When an isolated pair of neutral Ta and Pb atoms (lowest electronic state found, spin-unrestricted) is calculated with scalar-relativistic MP2 (remark: unlike r2SCAN's), the net number of unpaired spins (2.4 Å apart) is 5.